DFT results

Formula; Space group; System; Method; Remark; Result
Mn-Fe compound Mn₅Fe; #8; -; MEAM (force field); -; volume 12.3 Å³/atom
C₂As₂F₁₂N₂Te₄; #14; under an applied pressure of 4 GPa; HSE06+D3(BJ); doubtful; hole mass (harmonic mean over directions) 2.168 m_e
W-Ti-Pt compound WTiPt₂; #65; -; r2SCAN; -; "density 16.96 g/cm³; mean distance to the nearest neighbour 2.745 Å; lattice constant a 5.490 Å; lattice constant b 8.059 Å; lattice constant c 2.753 Å; mean distance from the Ti site to its 12 nearest neighbours 2.783 Å"
Sn3Zn3Se5Te; P3m1; -; PBEsol; -; energy of formation -0.35 eV/atom